tetragonal LiCu2VSe4 [P-42m, #111] by BLYP -> formation enthalpy -0.7 eV/atom
monoclinic Li2HgSiSSe3 [Cm, #8] by GGA-PBEsol -> polycrystalline shear modulus in the Voigt-Reuss-Hill approximation 15.22 GPa, polycrystalline Young's modulus (Hill) 40.39 GPa, Voigt-Reuss-Hill Poisson ratio ν_VRH 0.327, longitudinal sound velocity v_l (polycrystalline) 3.552 km s⁻¹, polycrystalline shear wave velocity 1.801 km s⁻¹
orthorhombic perovskite LaInO3 by r2SCAN+D4 -> calculated E_g 3.5 eV
Zr2Ti2GeSi [P4mm], +2% biaxial strain in the (001) plane by LDA (VWN) -> electronic density of states near the Fermi level (within about 0.2 eV) 0.921 states/eV per atom
cubic Fr2MoAgI6 [Fm-3m, #225] by optPBE-vdW -> formation enthalpy -1.0 eV/atom
tetragonal SrIrFeGe2 [I-4m2, #119] by HSE06 (remark: doubtful: the cells may be in different spin or electronic states, so their differences needn't come from the stated change) -> magnetic moment 0.5 μB/atom
trigonal AlAsSiSe [P3m1, #156], +2% strain along [11-20], no Poisson relaxation by HSE06+D3 -> frequency of the lowest Γ-point optical mode (negative values denote imaginary frequencies) 68.87 cm^-1
TaTiPd2 [P4mm] by HSE06 -> formation enthalpy -0.6 eV/atom
hexagonal ScTe [P-6m2, #187] by WC (remark: doubtful: it includes the strain energy of another functional's geometry) -> energy relative to the NiAs-type phase 70.71 meV per atom
orthorhombic Ag3Si [Cmmm, #65] by r²SCAN -> volume 17 Å³/atom
CrSn2 [P6222] by r²SCAN (remark: not the ground state) -> formation enthalpy 0.3 eV/atom
orthorhombic BaAsF [Cmcm, #63] by r²SCAN -> frequency of the lowest Γ-point optical mode (negative values denote imaginary frequencies) 79.52 cm^-1
orthorhombic WCo2 [Immm, #71] by rev-vdW-DF2 -> electronic density of states near the Fermi level (within about 0.2 eV) 1.325 states/eV per atom, average electron speed at the Fermi level 2.504 10⁵ m/s, spin polarisation near the Fermi level -26.88 %, highest spin moment of any atom 0.415 μB
tetragonal Sr2ZnTe2F2 [P-4m2, #115], +3.6% biaxial strain in (100), no Poisson relaxation by GGA-PBEsol -> strain-induced change in total energy 20.33 meV per atom, direction-averaged in-plane stress σ_ip (positive for tension) 3.581 GPa
cubic Ag3SbO4 [P-43n, #218], +1% axial strain in the [110] direction by LAK -> electronic density of states near the Fermi level (within about 0.4 eV) 0.368 states/eV per atom
tetragonal CaMgIn [P4/nmm, #129] by r²SCAN (remark: without LO-TO splitting) -> highest-frequency Γ mode without LO–TO splitting 237 cm^-1
orthorhombic ScGeSe3 [Cmc21, #36] by r²SCAN (remark: doubtful: it includes the strain energy of another functional's geometry) -> formation enthalpy -1.0 eV/atom
tetragonal Zn4SSe2Te [P4/mmm, #123] by HSE06 -> calculated E_g 0.0 eV
monoclinic Sr4ZnCdBi4 [Cm, #8] by HSE06 -> average distance between Cd and its 4 nearest neighbours 3.006 Å, average distance between Zn and its 4 nearest neighbours 2.920 Å
LuTaSe4 [P2/c] by MACE-MPA-0 (machine-learned potential) -> frequency of the lowest Γ-point optical mode (negative values denote imaginary frequencies) 21.93 cm^-1
TaNO [C2/m], +1.2% biaxial strain in the (100) plane by r2SCAN+SOC -> strain-induced change in total energy 4.434 meV per atom, direction-averaged in-plane stress σ_ip (positive for tension) 4.403 GPa
CdZn3TeSe3 [Pm] by PET-MAD-S 1.6 (machine-learned potential) -> frequency of the lowest Γ-point optical mode (negative values denote imaginary frequencies) 47.23 cm^-1
tetragonal MoCo [P4/mmm, #123], biaxial ε_∥ = +1%, (001) plane by HSE06 (remark: without LO-TO splitting) -> highest-frequency Γ mode without LO–TO splitting 246 cm^-1
cubic LiTiIrSn [F-43m, #216] by GGA-PBEsol -> volume 15 Å³/atom